DFT results

Ag3Au2Y3 [P31m], neutral Y vacancy (V_Y), 24-atom cell, from the pure elements by HSE06 (remark: doubtful: it includes the strain energy of another functional's geometry) → E_form 2.9 eV
BiPt2Te3 [P-3m1], neutral Te antisite on the Bi site (Te_Bi), 36-atom cell, from the pure elements by HSE06 (remark: doubtful: it includes the strain energy of another functional's geometry) → E_form -0.4 eV
V6GeSb [Pm-3], neutral Sb antisite on the Ge site (Sb_Ge), 32-atom cell, from the pure elements by r²SCAN → E_form 0.2 eV
Ni3Mg2B [R-3m], neutral Mg vacancy (V_Mg), 24-atom cell, from the pure elements by r2SCAN-L (remark: doubtful: it includes the strain energy of another functional's geometry) → E_form 1.4 eV
Sn6InCu3Au2 [R-3], neutral In antisite on the Au site (In_Au), 24-atom cell, from the pure elements by optPBE-vdW (remark: doubtful: it includes the strain energy of another functional's geometry) → E_form 0.9 eV
Ga3Ca5 [Fmmm], neutral Ca vacancy (V_Ca) (site 1 of 3), 32-atom cell, Ga-rich by PET-OMAD-S (machine-learned potential) → E_form 0.7 eV
AgBiTe2 [R-3m], neutral Ag vacancy, 28-atom cell, from the pure elements by PET-OMAD-S (machine-learned potential) → E_form 0.0 eV
ordered GaP0.25As0.75 [Pm], neutral As self-interstitial (As_i), 32-atom cell, from the pure elements by SG4 (remark: doubtful: it includes the strain energy of another functional's geometry) → E_form 3.4 eV
Al4Pd2LaSi [P4/nmm], neutral Pd vacancy (V_Pd) (8-fold site), 32-atom cell, from the pure elements by PET-MAD-S 1.6 (machine-learned potential) → E_form 3.2 eV
LaSc2NO2 [P-3m1], neutral La vacancy, 54-atom cell, from the pure elements by r²SCAN → E_form 1.0 eV
In4AlN5 [Cm], neutral N vacancy (site 5 of 5), 30-atom cell, from the pure elements by r2SCAN+D3(BJ)-ATM+SOC (remark: doubtful: it includes the strain energy of another functional's geometry) → E_form 2.6 eV
Mo9NiSi6 [C2], neutral Si-on-Mo antisite (15-fold site), 32-atom cell, from the pure elements by PBEsol → E_form 1.4 eV
Al3Pd2La [P6/mmm], neutral Al vacancy (V_Al), 36-atom cell, from the pure elements by r²SCAN → E_form 2.1 eV
Mo3WSe6Te2 [Imm2], neutral O interstitial (O_i), 24-atom cell, from the pure elements by LDA (remark: doubtful: it includes the strain energy of another functional's geometry) → E_form 0.3 eV
BiCsSTe [R3m], neutral S vacancy (V_S), 28-atom cell, from the pure elements by LDA (remark: doubtful: it includes the strain energy of another functional's geometry) → E_form 2.5 eV
lithium hydrogen selenide (LiHSe) [Cc], neutral Li vacancy (V_Li), 72-atom cell, from the pure elements by HSE06 (remark: doubtful: it includes the strain energy of another functional's geometry) → E_form 4.0 eV
ScSrSb [I4/mmm], neutral Sb antisite on the Sc site (Sb_Sc), 30-atom cell, from the pure elements by rev-vdW-DF2 (remark: doubtful: it includes the strain energy of another functional's geometry) → E_form -0.2 eV
Ni7Ti [P-6m2], neutral He interstitial (He_i), 24-atom cell, Ni-rich by SevenNet-0 (machine-learned potential) → E_form 0.0 eV
skutterudite rhodium triphosphide, neutral Ar interstitial (Ar_i), 32-atom cell, Rh-rich by r2SCAN+SOC (remark: doubtful: it includes the strain energy of another functional's geometry) → E_form 1.2 eV
Pt4YCa3 [I4/mmm], neutral Pt vacancy (V_Pt), 32-atom cell, from the pure elements by PET-OMat-S (machine-learned potential) → E_form 1.3 eV
SnSi2Ge3 [Pmm2], neutral Ge antisite on the Sn site (Ge_Sn) (site 1 of 2), 24-atom cell, from the pure elements by r²SCAN → E_form -0.3 eV
Al3Pd5 [P6_3/mcm], neutral Xe interstitial (Xe_i), 32-atom cell, Al-rich by vdW-DF3-opt1 (remark: doubtful: it includes the strain energy of another functional's geometry) → E_form 6.3 eV
Pd9ZrY2 [P4/mmm], neutral Y self-interstitial (Y_i), 24-atom cell, from the pure elements by PET-OMAD-S (machine-learned potential) → E_form 7.7 eV
LiCO2 [P21/c], neutral O vacancy (site 2 of 2), 32-atom cell, from the pure elements by MS-B86bl (remark: doubtful: it includes the strain energy of another functional's geometry) → E_form 4.8 eV
GdCsS2 [R-3m], neutral Cs vacancy (V_Cs), 28-atom cell, from the pure elements by PET-OMat-S (machine-learned potential) → E_form 2.2 eV
Zn3CdS2Te2 [Pm], neutral Zn antisite on the S site (Zn_S) (next to 1 Cd and 3 Zn), 32-atom cell, from the pure elements by HSE06 (remark: doubtful: it includes the strain energy of another functional's geometry) → E_form 4.1 eV
Al6IrSi2 [P31m], neutral Ir antisite on the Al site (Ir_Al) (4-fold site), 27-atom cell, from the pure elements by HSE06 (remark: doubtful: it includes the strain energy of another functional's geometry) → E_form -0.7 eV
Sr2In3 [Fdd2], neutral In vacancy (10-fold site), 30-atom cell, In-rich by HSE06 (remark: doubtful: it includes the strain energy of another functional's geometry) → E_form 0.9 eV
Al3Zn4CuLa2 [P-4m2], neutral Cu antisite on the Al site (Cu_Al) (5-fold site), 30-atom cell, from the pure elements by vdW-DF2 (remark: doubtful: it includes the strain energy of another functional's geometry) → E_form 0.3 eV
ordered In0.75Ga0.25N [I-42m], neutral H interstitial (H_i), 32-atom cell, from the pure elements by SCAN+rVV10 (remark: doubtful: it includes the strain energy of another functional's geometry) → E_form 1.1 eV
Bi2AuTe [R-3m], neutral Te vacancy (V_Te), 28-atom cell, from the pure elements by r²SCAN (remark: doubtful) → E_form 0.8 eV
InAg5F8 [I-4], neutral Ag vacancy (V_Ag) (11-fold site), 28-atom cell, from the pure elements by PBEsol → E_form 0.3 eV